First-principles data

Compound; Space group; Case; Theory; Remark; Result
Cd4MgS4Se; R3m; biaxially strained by +2.4% in the (11-20) plane, cell otherwise fixed; r2SCAN+D3(BJ); -; "energy relative to the unstrained cell 11.70 meV/atom; mean in-plane stress, positive in tension 2.969 GPa"
AgAlSiS4; I-4; biaxially strained by +0.5% in the (001) plane; M06-HF; -; theoretical band gap 9.01 eV
Ga4PAs2Sb; I-4; under uniaxial strain of -3% in the [110] direction, other dimensions fixed; GFN1-xTB (tight binding); -; lowest optical phonon at the zone centre (negative if imaginary) 49.20 cm⁻¹
ZnHfO3; R3c; -; LDA; -; theoretical band gap 3.76 eV
Ba2ScO3F; P4/nmm; under uniaxial strain of -2.4% in the [001] direction, other dimensions fixed; r2SCAN; without LO-TO splitting; top optical phonon 614 cm⁻¹
In3AlN4; Amm2; -; r2SCAN; -; "density 6.251 g/cm³; mean distance to the nearest neighbour 2.020 Å; lattice constant a 3.412 Å; lattice constant b 6.858 Å; lattice constant c 9.704 Å; mean distance from the N site to its 4 nearest neighbours 2.101 Å"
NaGaS2; I-42d; -; PBEsol; -; "elastic constant C13 31.58 GPa; elastic constant C33 30.15 GPa; elastic constant C44 21.79 GPa; Poisson's ratio (Hill average) 0.357; longitudinal speed of sound in a polycrystal 4.193 km/s; transverse speed of sound in a polycrystal 1.979 km/s"
RaAuTeF; P4/nmm; -; EV93; -; hole mass (harmonic mean over directions) 0.454 m_e